DFT results

Formula  Case  Method  Remark  Quadrupole coupling C_Q of ¹⁷O [MHz]
amorphous mixed oxide of indium, gallium and zinc in the atomic proportions 1:4:1  O atom (bonded to 1 In and 2 Ga; 3.05 Å from the defect) at interstitial H (charge -1; as a hydroxyl; nearest metals Zn at 2.4 Å, Ga at 2.5 Å, Zn at 2.6 Å, Ga at 2.6 Å and In at 3.1 Å)  HSE06 on r²SCAN geometries  such values missed their lab check; a learned potential made the glass; metals trap two of the electrons, and in HSE06 such forms are almost never as stable as charge +1; includes a lasting rearrangement of the glass  5.56